{"formula": "ordered CdTe0.25Se0.25S0.5", "sg": "I-4", "case": "neutral cadmium vacancy, cadmium-rich environment", "xc": "r2SCAN+rVV10", "formation energy [eV]": 3.30}